bare Ru(0001) surface, dicarbonyl(cyclopentadienyl)(ethyl)ruthenium adsorbed on a full inhibitor layer of (dimethylamino)trimethylsilane (bound by SiMe3(NMe2) → SiC5H14N* + ½ H2; 1.9 per nm²), less one molecule per cell,, slab cell with a surface area of 1.57 nm² by r²SCAN+rVV10 → nearest-neighbour distance from the molecule's C to surface Ru 1.93 Å, precursor Ru height above the top non-hydrogen atom of the undisturbed layer -2.1 Å, adsorbate net charge from Bader analysis -1.06 e